Computed values

LuNiAs in P6_3/mmc, hexagonal; SevenNet-0 (machine-learned potential); volume 17.5 Å³ per atom
BaCuGe3 in I4mm; rev-vdW-DF2; volume 22.3 Å³ per atom